With rev-vdW-DF2//r2SCAN+rVV10, we obtain for the reaction O-H* + AlCl3 → O-AlCl2* + HCl (first ligand exchange) on hydroxylated α-Al2O3(0001) slab carrying 5.1 terminal OH and 5.1 bridging OH groups per square nanometre (in-plane supercell area of 1.37 nm²) (remark: not checked against measurements) a reaction energy from separated reactants to separated products of -1.35 eV.

Calculations on an H atom (neighbours Ga at 1.59 Å (which has 3 O), Ga at 2.19 Å (4 O); nearest O at 2.46 and 2.58 Å) at an O vacancy holding one H (charge 0; as H on metal; the missing O was bonded to 3 Ga; nearest metals Ga at 1.9 Å, Ga at 2.1 Å, Ga at 2.1 Å, Ga at 3.1 Å and Ga at 3.6 Å) in a-Ga2O3 with HSE06 on r2SCAN geometries (remark: a learned potential made the glass; this form is never the stable one in HSE06) yield a l = 0 component of the spin population in the atom's PAW augmentation sphere of 0.001 electrons.

Calculations on a Si atom (bonded to 2 H and 2 N, and to O of the surface) of intact adsorbed SiH2(NEt2)2 on amorphous InGaZnO4 with 6.9 OH per nm² (coverage 0.43 per nm²) with HSE06 ΔSCF on r2SCAN+rVV10 geometries (remark: not checked against measurements; one small patch, and a learned potential made the glass; the surface is metastable, as it has a lower form; at best metastable, as a reacted form is lower; a bond of the surface opens) yield a ΔE_B Si 2p3/2 relative to SiH2(NEt2)2 in the gas phase, Si with 2 H and 2 N neighbours of -0.78 eV.

Calculations on an O vacancy near the interface of SiO2 with the polar basal-plane faces of 4H-SiC, model 3 (3.2 Å deep in amorphous SiO2 measured from interface 1, SiO2 on the (0001) Si face of 4H-SiC, site bonded to 2 Si atoms) with HISS (remark: one site in one model; the same calculation in HSE06 missed its lab check) yield a trap energy E_T − E_V for the +2/0 transition, with E_V of 4H-SiC of 0.34 eV.

With r2SCAN+rVV10, we obtain for hexagonal tungsten diselenide (WSe2) (#194) (polytype 2H, tensile axis [10-10], other σ_ij = 0) a Cauchy stress at 15% tensile strain of 19.0 GPa, a Cauchy stress at 17.5% tensile strain of 20.7 GPa, a Cauchy stress at 20% tensile strain of 22.1 GPa, a Cauchy stress at 22.5% tensile strain of 23.2 GPa, a Cauchy stress at 25% tensile strain of 23.9 GPa and a Cauchy stress at 27.5% tensile strain of 24.2 GPa.

Calculations on a gain peak (mostly the antisymmetric Si-O stretch of O bonded to two Si) in the infrared difference spectrum (after less before, reacting groups only, field normal to the surface, 20 cm-1 line width) of the step O-SiMe3* + SiCl4 → O-SiCl3* + SiMe3Cl (earlier: SiMe3(NMe2) binds at O-H and loses NMe2 as HNMe2) on low-cristobalite SiO2(101) (single-silanol coverage: 4.9 nm⁻²) (in-plane cell area of 1.6 nm²) with r2SCAN+rVV10 (remark: not checked against measurements; the product may have lower forms) yield a per-cell gain in infrared absorption intensity, given as that of one equally tall line of 380 km/mol.

Calculations on the elementary step HCOOH* → HCOO* + H* on EtCp-covered Ir(111) (1.2 EtCp nm⁻²) (in-plane cell area 1.61 nm²) with r2SCAN+rVV10//rev-vdW-DF2 (remark: the same calculation in rev-vdW-DF2 missed its lab check on clean surfaces' barriers; the clean surface's cell may differ in width) yield a transition-state destabilisation relative to the clean surface, both energies referenced to the gas (positive = less stable) of -0.11 eV.

With harmonic transition-state theory on RPBE//rev-vdW-DF2, we obtain for the reaction OCHCHCO* → OCCHCO* + H* on Rh(100) a log10(k_1/s⁻¹), forward step, T = 200 °C of 10.1, a log10(k_1/s⁻¹), forward step, T = 300 °C of 10.8, a log10(k_1/s⁻¹), forward step, T = 400 °C of 11.2, a log10 of the reverse reaction rate per site in s⁻¹ at unit coverages and 300 °C of 8.2 and a base-10 logarithm of the reactive sticking coefficient at 300 °C of 0.0.